Computed values

crystal & symmetry & theory & remark & formation energy per atom [eV per atom] & experiment \\
\hline
AlN$_{4}$RuW$_{2}$ & P3m1 & HSE06 & - & -0.19 & - \\
Al$_{8}$N$_{5}$P$_{3}$ & P3m1 & LDA & doubtful: it includes the strain energy of another functional's geometry & -1.02 & - \\
Ca2PtIn & P4/mmm & PBEsol & - & -0.65 & - \\
Co$_{4}$IrMn & F-43m & HSE06 & - & -0.11 & - \\
IrLiO$_{6}$Rb$_{2}$ & Fm-3m & HSE06 & - & -0.77 & - \\
Al$_{2}$Au$_{4}$BiSb$_{2}$Sn$_{3}$ & I-42m & MACE-MPA-0 (machine-learned potential) & - & -0.11 & - \\
AlGa$_{4}$N$_{3}$Sb$_{2}$ & R3m & r2SCAN+SOC & - & -0.40 & - \\
HfTi2Ru3Al6 & Imm2 & r²SCAN & - & -0.61 & - \\
Cd3S2Se & P-4m2 & PET-OMat-S (machine-learned potential) & - & -0.64 & - \\
GeNi$_{4}$Si$_{3}$Sr$_{2}$ & Amm2 & MACE-MPA-0 (machine-learned potential) & - & -0.55 & - \\
Al$_{3}$HfN$_{3}$Zr$_{5}$ & Cm & GAM & - & -0.70 & - \\
AgK$_{2}$O$_{4}$P & I-42m & r²SCAN & - & -1.94 & - \\
Au3Zn & Pm-3m & MACE-MPA-0 (machine-learned potential) & - & -0.12 & - \\
AlCuHg$_{2}$Se$_{4}$ & I-4 & PET-MAD-S 1.6 (machine-learned potential) & - & -0.51 & - \\
HgS$_{2}$Zn & R3m & MS-B86bl & doubtful: the cell isn't fully relaxed & -0.35 & - \\
chromium gallium carbide & C2/m & HSE06 & doubtful & 0.07 & - \\
Al$_{6}$As$_{5}$Sb & C222 & LDA & doubtful: it includes the strain energy of another functional's geometry & -0.40 & - \\
ZnS & P6222 & r2SCAN+rVV10 & - & -0.86 & ZnS (phase not stated): formation enthalpy -206 kJ/mol (298 K) \\
BaMoS$_{4}$ & I4$_{1}$/a & r²SCAN & - & -1.20 & - \\
As$_{2}$La$_{3}$Te & Immm & HSE06 & - & -1.86 & - \\
CuAl3N2S2 & P-4m2 & LAK & - & -1.15 & - \\
CdHgTe$_{4}$Zn$_{2}$ & Pm & r2SCAN-L & doubtful: it includes the strain energy of another functional's geometry & -0.42 & - \\
ZnTl2SnSb4 & I-42m & r2SCAN+SOC & - & -0.01 & - \\
K2GaInO4 & P2/m & r2SCAN+D3(BJ)-ATM & - & -1.87 & - \\